a-SiO$_{2}$ with a surface OH coverage of 4.1 per nm², reaction O-H* + AlMe3 → O-AlMe2* + CH4 (AlMe3 = trimethylaluminium), lateral cell area: 1.45 nm² / r2SCAN+rVV10 (remark: this method missed its lab check on barriers; one patch of a glass that a learned potential made; the slab has a lower form) / activation barrier (from the adsorbed state): 0.24 eV / transition-state energy (relative to the separated reactants): -0.91 eV
clean Si(001)-(2×1) apart from the reaction site, reaction CH3* + H* → CH4(g) (recombinative desorption) at facing atoms of two dimer rows (Si-CH3 and Si-H), 2.36 nm² slab cell / HSE06-D3(BJ)//r2SCAN+rVV10 (remark: r2SCAN+rVV10 missed its lab check on barriers; a bare dimer is flat rather than buckled in some state; a state with two lone dangling bonds may have a lower, spin-polarized form) / activation barrier: 2.94 eV / reverse barrier (from the adsorbed products): 1.40 eV
Si0.5Ge0.5(100)-(2×1), with one Cl on each dimer atom, etch step Cl2(g) → Cl (near the surface, with no covalent bond to it) + Cl (on a further Si), with none of the surface's bonds parted (the first reaction of Cl2 near the Si-Si back bond of (*Si)SiCl3; once the site has reacted with 2 Cl2), 1.22 nm² cell / RPBE//r2SCAN+rVV10 (remark: r2SCAN+rVV10 missed its lab check on barriers; a higher saddle may lie on the way; a lower path may exist; another bond may react more easily; includes the strain of a crowded layer; one random arrangement of the alloy) / activation barrier (from the adsorbed state): 1.72 eV / transition-state energy (relative to the separated reactants): 1.85 eV / reverse barrier: 0.15 eV / overall barrier (largest rise from any state to a later one): 1.85 eV